First-principles data

When MgGa$_2$SnN$_4$ (No. 31) is calculated with r2SCAN, without spin-orbit coupling, over all directions, the average electron effective mass is 0.18 m₀. We ran HSE06 with spin-orbit coupling where it matters, over all directions on Ga$_2$Sn$_2$S$_5$ (No. 33) and found that its average electron effective mass is 0.53 m₀. We ran DFT-r2SCAN on Ba$_3$MoO$_6$ (No. 14) and found that its average electron effective mass is 0.94 m₀. When olivine-type Mg$_2$SnS$_4$ is calculated with HSE06 with spin-orbit coupling where it matters, over all directions, the average electron effective mass is 0.47 m₀. When RbCO$_2$N$_4$ (No. 15) is calculated with DFT-r2SCAN, the average electron effective mass is 6.91 m₀. When SrGe$_2$O$_5$ (No. 15) is calculated with r2SCAN, without spin-orbit coupling, over all directions, the average electron effective mass is 0.45 m₀. When ordered CdSiAs$_{0.5}$P$_{1.5}$ (No. 5) is calculated with r2SCAN, without spin-orbit coupling, over all directions, the average electron effective mass is 0.37 m₀. We ran HSE06 with spin-orbit coupling where it matters, over all directions on BaIn2Sb4 (Pnma) and found that its average electron effective mass is 0.23 m₀.